Computed values

[hybrid DFT (HSE06)] LiAl(CO3)2 (R-3, no. 148): computed band gap = 6.9 eV
[DFT (r2SCAN)] Y6CoTe2 (Amm2, no. 38), no spin: shear modulus = 35 GPa, Young's modulus = 87 GPa
[DFT (r2SCAN)] Y3ScH4 (P-43m, no. 215): net moment = 0.2 μB/atom
[DFT (r2SCAN)] K2Pb(CO3)2 (R-3m, no. 166): energy of formation = -1.7 eV/atom